First-principles data

## reaction 1/2 [ScCl3]2(g) + 5/2 SiH3CH3(g) → ScSi(s) + 3/2 SiCl2(g) + 5/2 H2(g) + 5/2 CH4(g)
ωB97M(2) with measured sublimation enthalpies and rev-vdW-DF2's formation energy of the solid results
remark: the same calculation in ωB97M-V missed its lab check
reaction enthalpy at 298 K: 2.74 eV

## cleavage of CH$_3$N(CH$_2$)CH$_3$* into CH$_3$N(CH)CH$_3$* + H* on a D0₂₃ ZrAl$_3$(110) slab terminated by Al
harmonic transition-state theory on RPBE//rev-vdW-DF2 results
log10 of the forward rate constant in s⁻¹ (200 °C): -2.3
log10 of the forward rate constant in s⁻¹ (300 °C): 0.4
log10 of the forward rate constant in s⁻¹ (400 °C): 2.3
log10 of the backward rate constant in s⁻¹ (300 °C, per site at unit coverages): 7.4

## gaseous Al(iBu)2, name: diisobutylaluminium
binary-encounter-Bethe (BEB) theory on G0W0 levels//ωB97X-D3(BJ) results
remark: not checked against measurements
total electron-impact ionization cross section at 50 eV: 26.9 Å²
total electron-impact ionization cross section at 70 eV: 27.9 Å²
total electron-impact ionization cross section at 100 eV: 26.6 Å²
total electron-impact ionization cross section at 200 eV: 20.5 Å²
total electron-impact ionization cross section at 500 eV: 11.8 Å²
total electron-impact ionization cross section at 1000 eV: 7.05 Å²

## aqueous [Ti(C10H14N2O8)(H2O)2]²⁺, dodecahedral, singlet, ligand bound by 2 amine N and 4 carboxyl O, protonated at carboxyl O ×2; ligand, in any protonation state: ethylenediaminetetraacetate
B3LYP-D4/C-PCM with no outer waters results
highest harmonic wavenumber: 3813 cm-1

## interstitial O$_2$ in an amorphous In–Ga–Zn oxide with atomic ratio In:Ga:Zn = 2:1:3, located by a void, where at net charge 0 it sits as triplet molecular O$_2$, one O free of metal bonds and the other forming a 2.39 Å Zn–O bond, electron chemical potential at the CBM, gaseous O$_2$ as reference state
HSE06 hybrid DFT results
remark: a learned potential made the glass; not checked against measurements, and a related check on crystals missed; without dispersion; one site in one model; includes a lasting rearrangement of the glass
formation energy (charge 0): 1.62 eV
formation energy (charge -1): 0.83 eV

## WF$_6$ on GaN(10$\bar{1}$0) where each outermost Ga holds one NH$_2$ and each outermost N holds one H, associative (non-dissociative) adsorption at 1.01 nm⁻²
r²SCAN+rVV10 results
remark: a bond of the surface opens
shortest bond from adsorbate W to surface N: 1.94 Å
shortest hydrogen bond (N-H···F, from the surface's H to the acceptor): 1.78 Å
largest change in W-F bond length on adsorption: 0.185 Å

## 2×1-reconstructed Si(001) with all other surface sites terminated by H, reaction CH3* + H* → CH4(g) (recombinative desorption) at facing atoms of two dimer rows (Si-CH3 and Si-H), simulation box cross-sectional area: 2.36 nm2
r²SCAN+rVV10 results
zero-point correction to the activation barrier: -0.07 eV
zero-point correction to the reaction energy (to the separated products): 0.02 eV

## hydroxylated wurtzite ZnO(0001), with 5.6 bridging OH per nm², surface Zn atom (bonded to 3 O, and to O of the adsorbate; 1.2 Å below the adsorbate-free surface's top heavy atom) beside reacted H2O2 (split into HO2 (on Zn) and H (on O)), coverage 0.92 per nm²
r²SCAN ΔSCF on r²SCAN+rVV10 geometries results
remark: the slab has an unscreened polarization field; other products may be lower
final-state (screening) part of the Zn 2p3/2 shift (relative to the substrate's own line): 0.19 eV

## w-AlN, C$_{\mathrm{N}}$-Ga$_{\mathrm{Al}}$ complex, lowest-energy structure taken separately for each charge
r2SCAN meta-GGA results
remark: its two charges lie on unlike sites or axes; not checked against measurements
transition level above valence band (0/-1): 1.20 eV
pressure coefficient of the transition level's height above the valence band (0/-1): 4 meV/GPa
pressure coefficient of the transition level's depth below the conduction band (0/-1): 38 meV/GPa

## zinc at the coherent interface between Ir(111) and Ru(0001), 0.77 nm² of interface per solute atom, supercell with 1:1 surface cells, rotation angle 0°, in-plane strains in Ru of 0.5% and 0.5%
r2SCAN meta-GGA results
remark: not checked against measurements; an idealized interface, with no sites tried inside the Ru; the conductor would break within itself first
free-surface segregation energy from a substitutional site in bulk Ir (negative if bound) (solute on the Ir fracture surface): -0.63 eV

## 4H-SiC, O$_{\mathrm{C}}$-Si$_{\mathrm{C}}$ complex, 4H polytype, charge +1, spin 1/2, on the hexagonal site of C and the quasi-cubic site of C, about Cs symmetry, nucleus: Si with 4 Si at 2.15 to 2.20 Å, part of the defect, 3.12 Å from the atom with the most spin
HSE06 hybrid DFT results
remark: this charge is never the stable one
net spin on the atom (in its Voronoi cell): 0.011 electrons
net d spin on the atom (in its PAW sphere): 0.002 electrons

## Pd2Si (space group P-62m), Nb on Si's site, the lowest of the inequivalent sites
optB86b-vdW on r²SCAN geometries results
remark: not checked against measurements
solution energy (against bulk Nb and bulk Si): 1.98 eV